Simulation summary

* LaCuS2 [P21/c]: r2SCAN magnitude of e²qQ/h at the Cu site 12.2 MHz, frequency of the uppermost Cu NQR line 6.14 MHz
* Co4ZnSi3 [R3]: r2SCAN bulk modulus 212 GPa
* In3Sn2 [R-3m]: r2SCAN average In Bader charge 0.03 e, average Sn Bader charge -0.04 e
* Ag3SbS4 [I-42m]: r2SCAN Vzz at the Sb nucleus 0.32 ×10²¹ V/m², quadrupole asymmetry parameter for antimony 0.00, magnitude of e²qQ/h at the Sb site 4.27 MHz, frequency of the uppermost Sb NQR line 1.28 MHz, Vzz at the S nucleus 17.5 ×10²¹ V/m², quadrupole asymmetry parameter for sulfur 0.04
* Na3CeU2Se6 [C2/m]: r2SCAN+rVV10 electron effective mass m* 0.38 m_0
* Pd4Zn2InSn [P4/mmm]: r2SCAN reflectance at a wavelength of 450 nm 35 %, reflectance at a wavelength of 550 nm 42 %, reflectance at a wavelength of 633 nm 75 %, reflectance at a wavelength of 650 nm 80 %
* Rh3Si4 [Pnma]: r2SCAN shortest Rh–Si bond length 2.32 Å
* K3AgSe2 [R-3c]: r2SCAN+rVV10 electron effective mass m* 0.38 m_0
* Ag2ZrAl [Fm-3m]: r2SCAN imaginary part of the dielectric constant due to interband transitions at 3 eV 12, imaginary part of the dielectric constant due to interband transitions at 5 eV 9.9
* Y4Au3Si [Pmm2]: r2SCAN shear elastic modulus 28.5 GPa, E-modulus 77.2 GPa, Poisson's coefficient ν 0.35, mass per unit volume 8.55 g/cm3, hydrostatic bulk modulus 86.8 GPa, Ranganathan–Ostoja-Starzewski anisotropy index 2.1
* Mn4B3 [Pnma]: r2SCAN first-neighbor distance r(B–B) 1.78 Å, shortest Mn–B bond length 2.07 Å
* BaSrNb2O6 [P4/mmm]: r2SCAN calculated bandgap energy 0.00 eV
* Ti6Ir5Ga [C2/m]: r2SCAN average Ti Bader charge 1.46 e, average Ir Bader charge -1.68 e, average Ga Bader charge -0.37 e
* CsLi2TlCl6 [Cm]: r2SCAN+rVV10 band center ε_3p − E_VBM of occupied Cl states -1.07 eV
* Cs3Zn(NO3)I4 [Pnma]: r2SCAN+rVV10 mh* (∥ a) 1.6 m_0, b-axis hole mass mh,b 3.3 m_0, hole effective mass along [001] 5.4 m_0
* SrPt5Ge2 [Immm]: r2SCAN lightness (L*) 79, CIE a* -1, CIE b* 0.00, CIELAB chroma C* 1
* BaRh3P2 [C2/m]: r2SCAN mean atomic volume 18.7 Å3/atom
* Rb2Na2GeS4 [C2/c]: r2SCAN+rVV10 shifted to the HSE06 gap long-wavelength refractive index 1.92, electronic dielectric constant 3.68, RI at 589 nm 1.98, birefringence Δn at long wavelengths 0.018, double refraction for 589 nm light 0.020, constringence 20
* Sc3Pd2Cu [P-3m1]: r2SCAN (remark: metallic, and in good metals electrons carry most of the heat) ratio of bulk modulus to shear modulus 2.90, compressional wave velocity 5.04 km s⁻¹, transverse elastic wave velocity vt 2.45 km s⁻¹, average sound velocity 2.75 km s⁻¹, Debye temperature θD 315 K, minimal lattice thermal conductivity (k_min) 0.82 W/m-K
* Ra2CdSb2 [Ibam], 121Sb Mössbauer spectrum: r2SCAN+rVV10 δ(Sb) relative to InSb 0.83 mm/s, signed quadrupole coupling constant (QCC) of Sb 6.55 mm/s, Vzz at the Sb nucleus -14.9 ×10²¹ V/m², quadrupole asymmetry parameter for antimony 0.31
* Li3PaI2Cl6 [C2/m]: r2SCAN+rVV10 convex hull distance ΔE_hull 66 meV atom⁻¹, cohesive energy 3.73 eV/atom, mass per unit volume 3.68 g/cm3, SOC-corrected formation energy -1.858 eV/atom
* Rh8Zn [I4/mmm]: r2SCAN bulk modulus 245 GPa
* Mg2PdBi [P4/mmm]: r2SCAN ε′(633 nm) -22, imaginary part of the dielectric function at 633 nm 10
* TiPt2Zn [I4/mmm]: r2SCAN shortest Pt–Zn bond length 2.72 Å, shortest Ti–Pt bond length 2.72 Å
* Sc2SeS [R3m]: r2SCAN reflectance at a wavelength of 450 nm 20 %, reflectance at a wavelength of 550 nm 40 %, reflectance at a wavelength of 633 nm 56 %, reflectance at a wavelength of 650 nm 59 %
* Ni5Al2 [Cccm]: r2SCAN plasma frequency 2.81 eV, root-mean-square Fermi velocity 2.74 ×10⁵ m/s, ρλ 19.1 ×10⁻¹⁶ Ω m², min. plasma freq. 2.53 eV, plasma frequency along the direction where it is highest 3.18 eV, ρλ along the most favorable axis 16.7 ×10⁻¹⁶ Ω m²
* Sc2IrAu [P4/mmm]: r2SCAN plasma frequency 5.93 eV, root-mean-square Fermi velocity 7.14 ×10⁵ m/s, ρλ 10.2 ×10⁻¹⁶ Ω m², min. plasma freq. 4.61 eV, plasma frequency along the direction where it is highest 6.49 eV, ρλ along the most favorable axis 8.49 ×10⁻¹⁶ Ω m²
* C18H10Cd2N4O12 [C2/m]: r2SCAN+rVV10 conduction-band mass along the layers 27 m_0, density-of-states mass of conduction electrons 12 m_0, electron effective density of states (Nc) at 300 K 1e+21 per cm³, energy separation between the two lowest conduction bands 0.01 eV, hole effective mass mh* 14 m_0, in-plane hole effective mass 11 m_0
* C2H8Br2Si2 [Pbca]: r2SCAN+rVV10 calculated bandgap energy 5.18 eV
* YMg14Si [Amm2]: r2SCAN Y 4d electron count per atom (filled states) 3.0, band center ε_4d − EF of occupied Y states -1.57 eV, Si 3p electron count per atom (filled states) 3.8, band center ε_3p − EF of occupied Si states -2.64 eV
* GaO [Immm]: r2SCAN + SOC SOC-corrected r2SCAN band gap 2.41 eV
* K2TlPaSe4 [P2/m]: r2SCAN+rVV10 me*[010] 3.5 m_0